Q: What does RPBE give for a (011)-oriented surface of CaAg2 (space group Imma, orthorhombic) (remark: relaxed again to a volume 8% larger than its try's)?
A: The oxygen adsorption energy calculated with the RPBE functional is -0.79 eV.